Computed values

1. WOCl₂ (C2/m): r2SCAN+rVV10 lowest principal plasma energy 0.46 eV, flat-surface solar absorptance 59 %, −ε′/ε″ (633 nm) 0.23, reflectance at 633 nm 41 %
2. BaIr₂P₂ (I4/mmm), wavelength: 633, thickness: 10: PBEsol, from the optical spectrum Drude plasma energy ħω_p 4.33 eV